Calculated properties

We ran DFT (PBEsol) on substitutional In on the Al site (InAl) (site 2 of 3) in ZrAl3 intermetallic in C2/m, monoclinic (sublattice concentration 1/24) and found that its density of electronic states g(E) within roughly 0.4 eV on either side of the Fermi level is 0.263 states/eV per atom. When the (001) facet of C2/c clinoferrosilite (FeSiO3) (7.5 Å thin film) is calculated with r2SCAN+rVV10, the E_vac − E_CBM is 4.6 eV. When the hafnium zirconium tin oxide Hf2ZrSnO8 in Immm, orthorhombic is calculated with MACE-MPA-0 (machine-learned potential), the VRH shear modulus G is 92.09 GPa, the polycrystalline Young's modulus (Hill) is 238.9 GPa, the maximum zone-centre vibrational frequency of the computational cell is 735.8 cm⁻¹, the excess enthalpy over a mechanical mixture of Cmmm HfSnO4 and Cmmm HfZrO4 is 15.95 meV/atom, the Voigt-Reuss-Hill Poisson ratio ν_VRH is 0.297 and the longitudinal sound speed in the polycrystalline material is 6.541 km/s. We ran RPBE on the (001) surface of marcasite FeTe2 in Pnnm (9.6 Å film) (remark: doubtful: it includes the strain energy of another functional's geometry) and found that its surface formation energy is 0.8 J/m². When substitutional Si on the Ga site (SiGa) (site 1 of 3) in ordered Ga0.375Al0.625N in P3m1, trigonal (with 16.7% silicon) is calculated with DFT (PBEsol) (remark: doubtful), the net spin magnetisation per cell is 0.156 μ_B and the maximum spin magnetic moment on a single atom is 0.042 μ_B. When ordered InBr0.5Cl0.5 in Pm, monoclinic is calculated with r2SCAN meta-GGA, the ρ_calc is 4.602 g cm⁻³, the average nearest-neighbor distance ⟨d_NN⟩ is 2.891 Å, the mean interatomic distance between bromine and its 5 nearest neighbouring atoms is 3.167 Å and the mean interatomic distance between chlorine and its 5 nearest neighbouring atoms is 3.159 Å. When the (10-10) facet of wurtzite GaN (11.2 Å thin film) is calculated with DFT (PBE), the average nearest-neighbor distance ⟨d_NN⟩ is 1.911 Å, the film thickness (nucleus to nucleus) is 9.270 Å and the shortest interatomic distance d_min is 1.829 Å. We ran r2SCAN meta-GGA on substitutional Cd on the Na site (CdNa) in sodium strontium indium phosphide NaSrIn3P4 in P-43m, cubic (sublattice concentration 1/4) and found that its unit-cell parameter a is 6.322 Å, its average distance from the dopant site to its 4 nearest neighbors is 2.539 Å and its volume change per atom is 1.354 %.